At the level of a mean-field microkinetic model on optB88-vdW//rev-vdW-DF2 (worse than guessing on published processes), thermal ALD of NiSi on Ni/Si-terminated NiSi(111) from Ni(tmeda)Cl2, then SiH2I2 (doses: 10 Pa for 2 s then 100 Pa for 10 s, with 5 s purges, tmeda: tetramethylethylenediamine) (remark: this model missed its lab check; growth from the precursor alone may be false; the model has no sink for the precursor's carbon, so any that stays limits growth; some by-products' volatility is assumed; self-limited growth; the amount may depend on the film's assumed reach) shows a net number of Ni atoms deposited per unit area per cycle at 400 °C of 11 atoms/nm² and a net number of Si atoms deposited per unit area per cycle at 400 °C of 11 atoms/nm².
At the level of a mean-field microkinetic model on optB88-vdW//rev-vdW-DF2 (worse than guessing on published processes), thermal ALD of Ni on Ni(111) from Ni(CH2CHCH2)2, then HCHO (doses: 10 Pa for 2 s then 100 Pa for 10 s, with 5 s purges) (remark: this model missed its lab check; the model has no sink for the precursor's carbon, so any that stays limits growth; unlimited, CVD-like growth from an endless supply of gas, with solid C favoured) shows a net number of Ni atoms deposited per unit area per cycle at 200 °C of 0.72 atoms/nm², a net number of Ni atoms deposited per unit area per cycle at 300 °C of 18 atoms/nm² and a net number of Ni atoms deposited per unit area per cycle at 400 °C of 77 atoms/nm².